DFT (r2SCAN) predicts that the (001) surface plane of CaGe (Cmcm, orthorhombic) (7.9 Å thick film) has an electronic density of states near the Fermi level (within about 0.2 eV) of 0.445 states/eV per atom.

rVV10 predicts that an ultrathin sheet of Ti2CTe2 (I4/mmm, tetragonal) (3L) has an electronic density of states near the Fermi level (within about 0.2 eV) of 0.945 states/eV per atom.

DFT (LDA) gives the (11-20) surface of L11 CoPt (R-3m) (6.7 Å film) an electronic density of states near the Fermi level (within about 0.2 eV) of 1.381 states/eV per atom, a spin polarization P close to the Fermi level of -62.86 % and a maximum atom-resolved spin moment of 1.966 μ_B.

rev-vdW-DF2 predicts that an ultrathin sheet of ordered CrSe0.5Te0.5 (P4mm, tetragonal) (3L) (remark: doubtful) has an electronic density of states near the Fermi level (within about 0.2 eV) of 0.840 states/eV per atom and a spin polarization P close to the Fermi level of 29.38 %.

RPBE predicts that the (0001) surface plane of 4H hexagonal elemental silver (11.9 Å thick film) has an electronic density of states near the Fermi level (within about 0.2 eV) of 0.294 states/eV per atom.

PBE+D3 gives the (001) surface plane of Au4Ag (C2/m, monoclinic) (6.1 Å thick film) an electronic density of states near the Fermi level (within about 0.2 eV) of 0.322 states/eV per atom.

rev-vdW-DF2 gives an ultrathin sheet of NbSnS2Se2 (Pm, monoclinic) (3L) an electronic density of states near the Fermi level (within about 0.2 eV) of 0.395 states/eV per atom.

DFT (PBEsol) gives the (010) surface plane of MnVP2 (Pmn21, orthorhombic) (5.3 Å thick film) (remark: doubtful) an electronic density of states near the Fermi level (within about 0.2 eV) of 0.968 states/eV per atom.

RPBE gives the (100) surface plane of Ti4CS (I-4m2, tetragonal) (8.9 Å thick film) an electronic density of states near the Fermi level (within about 0.2 eV) of 0.762 states/eV per atom.

DFT (LDA) predicts that an ultrathin sheet of titanium(IV) sulfide (P-3m1, trigonal) (3L) (remark: doubtful) has an electronic density of states near the Fermi level (within about 0.2 eV) of 0.188 states/eV per atom.

DFT (r2SCAN) gives the (010) surface plane of ordered W0.5Mo0.5 (Cmme, orthorhombic) (6.7 Å thick film) an electronic density of states near the Fermi level (within about 0.2 eV) of 0.751 states/eV per atom.

rev-vdW-DF2 gives the (11-20) surface plane of aluminum diboride (P6/mmm, hexagonal) (9.0 Å thick film) an electronic density of states near the Fermi level (within about 0.2 eV) of 0.175 states/eV per atom.

DFT (PBEsol) predicts that a slab model of the (100) surface of ordered PtGe0.5Si0.5 (approximately 7 Å thick, indexed in the unit cell of the ordered structure) has an electronic density of states near the Fermi level (within about 0.2 eV) of 0.389 states/eV per atom.

DFT (r2SCAN) predicts that TiNbC2 (P4/mmm, tetragonal) has an electronic density of states near the Fermi level (within about 0.2 eV) of 0.305 states/eV per atom and a Fermi-surface average of v_F of 6.600 10⁵ m/s.

DFT (PBEsol) predicts that the (010) surface plane of HfZr2CN2 (Imm2, orthorhombic) (6.9 Å thick film) has an electronic density of states near the Fermi level (within about 0.2 eV) of 0.304 states/eV per atom.

DFT (PBE) gives the (11-20) surface of NiCdZnSn (P3m1) (8.4 Å film) (remark: doubtful) an electronic density of states near the Fermi level (within about 0.2 eV) of 0.452 states/eV per atom.